crystal & symmetry & case & method & unrelaxed formation energy [eV] & change of net moment [μB] \\
\hline
ScSr$_2$F$_7$ & P2$_1$/c, #14 & neutral strontium vacancy (VSr), 4e (0.24, 0.06, 0.32), Sr-rich environment & DFT-r2SCAN & 15.66 & 2 \\